Simulation summary

Compound, Symmetry, Case, Method, Remark, Energy of formation [eV per atom]
C4H3FeO4P, "Cc, monoclinic", -, r²SCAN+rVV10, -, -0.55
Ag2IrBr6, "Fm-3m, cubic", -, DFT-r2SCAN, -, -0.29
InSb3S2Te4, "Pm, monoclinic", -, r²SCAN+D3(BJ), -, -0.23
KCuH3, "P63/mmc, hexagonal", -, PET-OMat-S (machine-learned potential), -, -0.03
HfV3SiC2, "Cmcm, orthorhombic", -, DFT-r2SCAN, -, -0.65
AlSeF, "C2/m, monoclinic", -, HSE06+D3(BJ), doubtful: it includes the strain energy of another functional's geometry, -2.01
YbCuIn2, "Cmcm, orthorhombic", -, DFT-HSE06, doubtful: it includes the strain energy of another functional's geometry, -0.36
FrK2Au3Sb2, "R-3m, rhombohedral", -, PET-MAD-S 1.6 (machine-learned potential), -, -0.55
Ba4SbTe2F, "I4/mmm, tetragonal", -, DFT-HSE06, -, -2.00
HfZr2S2Se4, "P3m1, trigonal", -, HSE06+D3(BJ), doubtful: it includes the strain energy of another functional's geometry, -1.64
V2CrRh9, P4/mmm, -, DFT-HSE06, doubtful, -0.38
SrAg2GeS2Se2, "P1, triclinic", ordered P1 structure with 56% unlike-atom pairs, DFT-PBEsol, -, -0.70
MgNa2SnTe4, I-4, -, DFT-r2SCAN, doubtful: it relaxed to a cell whose proportions differ from the given one's by over 8%, -0.77
Li3AuS2, "R32, rhombohedral", -, MACE-MPA-0 (machine-learned potential), -, -0.84
SrTiB4, "P6/mmm, hexagonal", -, MACE-MPA-0 (machine-learned potential), -, -0.48
Ni2CoCuSn4, "P-3m1, trigonal", -, MACE-MPA-0 (machine-learned potential), -, -0.13
Sc2AuIn, "P4/mmm, tetragonal", -, RPA@r²SCAN, -, -0.63
rocksaline MgWN2, -, -, PET-OMat-S (machine-learned potential), -, -0.96
GaAlB2As4, "Ima2, orthorhombic", -, PET-OMat-S (machine-learned potential), -, 0.00
Mg4IrPtAl2, "P-6m2, hexagonal", -, DFT-r2SCAN, -, -0.68
BaRu2AsP, "I4mm, tetragonal", -, DFT-PBEsol, -, -0.85
Li3Y3Pd2PtSi3, "Cc, monoclinic", -, DFT-r2SCAN, doubtful: it includes the strain energy of another functional's geometry, -0.77
tungsten digermanide, "P6222, hexagonal", -, RPA@r²SCAN, -, 0.15
CaBi2TiO6, R3, -, DFT-r2SCAN, -, -2.34